Simulation summary

formula & space group & case & theory & EA [eV] \\
\hline
O$_{5}$SbV(110) surface & C2/c & terminated by O (out of VO) over V (out of VO) and O, from the bulk band edges & HSE06 hybrid DFT & 7.2 \\
FeGa$_{2}$Se$_{4}$(001) surface & P$\bar{4}$2m & terminated by half a plane of Fe over 2 Se, from the bulk band edges & HSE06 hybrid DFT & 4.8 \\
Mg$_{3}$Nb$_{2}$O$_{8}$(20$\bar{1}$) surface & C2/m & terminated by O over Nb, from the bulk band edges & HSE06 hybrid DFT & 4.0 \\
InRhO3 & Pnma & (100) surface, ending in 2 O over InO, from the bulk band edges & r2SCAN meta-GGA & 4.1 \\
LaCu7O12 & Im-3 & (211) surface, ending in O over LaCu3, from the bulk band edges & r2SCAN meta-GGA & 4.4 \\
Ge$_{7}$SnTe$_{8}$(01$\bar{1}$5) surface & R3m & terminated by 4 Te over 4 Ge, from the bulk band edges & HSE06 hybrid DFT & 4.0 \\
Ag$_{2}$SeSnTe$_{2}$(110) surface & Cmc2$_{1}$ & terminated by SnTeSe over Ag, from the bulk band edges & HSE06 hybrid DFT & 4.9 \\
thortveitite-type Sc2Ge2O7 & C2/m & (111) surface, ending in O over O and Sc, from the bulk band edges & HSE06 hybrid DFT & 1.9 \\
Ca$_{2}$O$_{4}$Zr(010) surface & Pbam & terminated by O over Ca, from the bulk band edges & r2SCAN meta-GGA & 0.7 \\
Cu2ZrTe2Se & C2/m & (100) surface, ending in Cu over TeSe, from the bulk band edges & HSE06 hybrid DFT & 4.1 \\
Be2PN3 & Cmc21 & (010) surface, ending in Be2PN3 over Be2PN3, from the bulk band edges & HSE06 hybrid DFT & 1.1 \\
CuO$_{2}$Rb(110) surface & Cmcm & terminated by Rb over 2 O, from the bulk band edges & HSE06 hybrid DFT & 1.7 \\
AlF$_{5}$K$_{2}$(100) surface & P4/mmm & terminated by half a plane of K over 2 F, from the bulk band edges & HSE06 hybrid DFT & -1.5 \\
B$_{2}$BiFO$_{4}$(0001) surface & P3$_{2}$ & terminated by F over O, from the bulk band edges & r2SCAN meta-GGA & 2.2 \\
La(H$_{2}$PO$_{2}$)$_{3}$·H$_{2}$O(01$\bar{1}$) surface & P$\bar{1}$ & terminated by H over H, 2 H, P and O, from the bulk band edges & HSE06 hybrid DFT & 0.3 \\
Ca$_{2}$O$_{4}$Pd(010) surface & Pbam & terminated by Ca over O, from the bulk band edges & HSE06 hybrid DFT & 3.1 \\
CoCrO$_{6}$Y$_{2}$(11$\bar{3}$) surface & P2$_{1}$/c & terminated by 3 O over O, from the bulk band edges & HSE06 hybrid DFT & 3.5 \\
Heusler CrGeRu$_{2}$(100) surface & - & terminated by CrGe over 2 Ru, from the bulk band edges & HSE06 hybrid DFT & 2.7 \\
C13H13AgN4O3S & No. 2 & (10-1) surface plane, terminated by 2 H, with C2H and C3H beneath, from the bulk band edges & r2SCAN+rVV10 & 3.2 \\
Cd$_{2}$O$_{3}$Zn(110) surface & Imm2 & terminated by half a plane of O over Cd, from the bulk band edges & r2SCAN meta-GGA & 5.3 \\
Cu$_{2}$HgSe$_{2}$SiTe$_{2}$(001) surface & C2 & terminated by half a plane of Hg over Te, from the bulk band edges & HSE06 hybrid DFT & 4.2 \\
As$_{2}$Hg(0001) surface & P$\bar{3}$m1 & terminated by half a plane of Hg over As, from the bulk band edges & HSE06 hybrid DFT & 4.3 \\
CuLa$_{2}$O$_{4}$(110) surface & Cmce & terminated by Cu over La, from the bulk band edges & HSE06 hybrid DFT & 1.9 \\
MgHgS2 & R3m & (11-20) surface, ending in MgHgS2 over MgHgS2, from the bulk band edges & r2SCAN meta-GGA & 4.8 \\